Computed values

Crystal & Symmetry & Theory & Calculated direct band gap [eV] & Bandgap calculated with spin–orbit coupling (SOC) [eV] \\
\hline
AlC4N2H4Br3 & C2/c & HSE06 & 3.63 & 3.56 \\